Calculated properties

formula  system  theory  result
N$_2$ adsorbed on the Ru(0001) surface precovered with 5.9 × 10^14 NH/cm²  1.02 nm² cell  rev-vdW-DF2  nearest surface Ru distance from adsorbate N 1.95 Å; r(N–N) within the adsorbate 1.13 Å
HNEt2 adsorbed on bare RuAl(110)  coverage 1.00 per nm², intact  r²SCAN+rVV10  minimum N-Ru distance between adsorbate N and surface Ru 2.31 Å; minimum H-Ru distance between adsorbate H and surface Ru 2.01 Å; largest change in carbon-nitrogen bond length on adsorption 0.034 Å; largest change in carbon-hydrogen bond length on adsorption 0.025 Å
SiF$_2$N(CH$_3$)$_2$ adsorbed on Ru/Si-terminated CsCl-type RuSi(110)  -  rev-vdW-DF2  nearest surface Ru distance from adsorbate N 2.31 Å; nearest surface Ru distance from adsorbate Si 2.35 Å; internal C-N bond length of the adsorbate 1.49 Å; internal N-Si bond length of the adsorbate 1.85 Å; internal Si-F bond length of the adsorbate 1.62 Å
imidazole adsorbed on bare RuO2(110)  coverage 0.85 per nm², intact  rev-vdW-DF2  minimum N-Ru distance between adsorbate N and surface Ru 2.10 Å